DFT results

Compound  Case  Method  Result
gaseous P(iPr)3  name: triisopropylphosphine  ωB97M-V//ωB97X-D3(BJ)  change in the cation's energy on relaxing from the neutral's geometry -0.64 eV
gaseous ScCl2(OtBu)  name: (tert-butoxo)dichloroscandium  ωB97M-V//ωB97X-D3(BJ)  change in the cation's energy on relaxing from the neutral's geometry -0.78 eV; change in the anion's energy on relaxing from the neutral's geometry -0.26 eV
gaseous Hf(NMe2)3(SMe)  name: tris(dimethylamido)(methanethiolato)hafnium  ωB97M-V//ωB97X-D3(BJ)  change in the cation's energy on relaxing from the neutral's geometry -0.66 eV
gaseous MoCl4(thf)2  name: tetrachlorobis(tetrahydrofuran)molybdenum  ωB97M-V//ωB97X-D3(BJ)  change in the cation's energy on relaxing from the neutral's geometry -0.17 eV; change in the anion's energy on relaxing from the neutral's geometry -0.45 eV